Q: What does DFT-r2SCAN give for Sr2Au6Ga3 (space group #167)?
A: The states at the Fermi level per eV per atom of its element (Sr 4d) is 0.31, the states at the Fermi level per eV per atom of its element (Au 5d) is 0.056, the states at the Fermi level per eV per atom of its element (Ga 4s) is 0.037 and the states at the Fermi level per eV per atom of its element (Ga 4p) is 0.37.

Q: What does DFT-HSE06 give for CaCr2O6 (space group #12)?
A: The calculated band gap is 2.55 eV.

Task: estimate the r²SCAN+U+rVV10 result for MoN2F5 (space group Immm).
Answer: elastic constant (C44) 1.6 GPa, elastic constant (C55) 9.6 GPa and elastic constant (C66) 6.3 GPa

Task: estimate the DFT-r2SCAN result for Ti6InGa (space group #187).
Answer: formation energy -0.25 eV/atom